Simulation summary

Task: estimate the DFT-r2SCAN result for NaMgPO4 [Pnma] (element: Na).
Answer: binding energy of the most easily removed Na atom 5.13 eV, extraction voltage of the most weakly bound Na atom 5.13 V, volume occupied by the most loosely bound sodium atom -0.7 Å^3, change in total magnetic moment of the cell on removing one Na atom 1 Bohr magnetons and voltage for removal of the first Na atom 5.13 V

Q: What does DFT-PBEsol give for ilmenite NaNbO3 (element: Na)?
A: The binding energy of the most easily removed Na atom is 5.14 eV, the extraction voltage of the most weakly bound Na atom is 5.14 V, the volume occupied by the most loosely bound sodium atom is -6.7 Å^3, the change in total magnetic moment of the cell on removing one Na atom is 1 Bohr magnetons and the voltage for removal of the first Na atom is 5.14 V.

Q: What does DFT-r2SCAN give for Na2 Nb1 O6 Sb1 [R-3, rhombohedral] (element: Na)?
A: The binding energy of the most easily removed Na atom is 5.51 eV, the extraction voltage of the most weakly bound Na atom is 5.51 V, the volume occupied by the most loosely bound sodium atom is -7.5 Å^3, the change in total magnetic moment of the cell on removing one Na atom is 1 Bohr magnetons and the voltage for removal of the first Na atom is 5.51 V.

Task: estimate the DFT-PBEsol result for Na3Ga3Te2O12 [Ia-3d] (element: Na).
Answer: binding energy of the most easily removed Na atom 5.28 eV, extraction voltage of the most weakly bound Na atom 5.28 V, volume occupied by the most loosely bound sodium atom 0.7 Å^3, change in total magnetic moment of the cell on removing one Na atom 0.00 Bohr magnetons and voltage for removal of the first Na atom 5.28 V

Q: What does DFT-r2SCAN give for Mo1 Na3 Nb3 O12 [R-3, rhombohedral] (element: Na)?
A: The binding energy of the most easily removed Na atom is 5.56 eV, the extraction voltage of the most weakly bound Na atom is 5.56 V, the volume occupied by the most loosely bound sodium atom is -7.3 Å^3, the change in total magnetic moment of the cell on removing one Na atom is 1 Bohr magnetons and the voltage for removal of the first Na atom is 5.56 V.

Q: What does DFT-r2SCAN give for Na2 Nb1 O6 Ta1 [R3, rhombohedral] (element: Na)?
A: The binding energy of the most easily removed Na atom is 5.58 eV, the extraction voltage of the most weakly bound Na atom is 5.58 V, the volume occupied by the most loosely bound sodium atom is -8.7 Å^3, the change in total magnetic moment of the cell on removing one Na atom is 1 Bohr magnetons and the voltage for removal of the first Na atom is 5.58 V.

Q: What does DFT-r2SCAN give for As4 Na6 O16 Zn3 [I-43d, cubic] (element: Na)?
A: The binding energy of the most easily removed Na atom is 5.20 eV, the extraction voltage of the most weakly bound Na atom is 5.20 V, the volume occupied by the most loosely bound sodium atom is -2.2 Å^3 and the change in total magnetic moment of the cell on removing one Na atom is 1 Bohr magnetons.